Computed values

Compound  Symmetry  Theory  Result  measured
cubic BaZnPb₃  Pm3̄m  r2SCAN  density 8.19 g/cm³; energy above competing phases 250 meV/atom; cohesive energy 2.56 eV/atom; states at Fermi level 0.59 per eV per atom  -
tsumoite (bismuth monotelluride)  -  rev-vdW-DF2  density 8.00 g/cm³; energy above competing phases 6 meV/atom; states at Fermi level 0.03 per eV per atom  density 8.16 g/cm³ (tsumoite, hexagonal)
hexagonal Zr₂BCl  P6₃/mmc  PBEsol  energy of formation -1.05 eV/atom  -
tetragonal CaPtO₂  P4/mmm  r2SCAN  energy of formation -1.69 eV/atom  -